* InPt₂Si₂ [#12]: r2SCAN meta-GGA volume per atom 17.1 Å³/atom
* Cs₂SI₄Br₂ [#139]: PET-MAD-S 1.6 (machine-learned potential) volume per atom 39.7 Å³/atom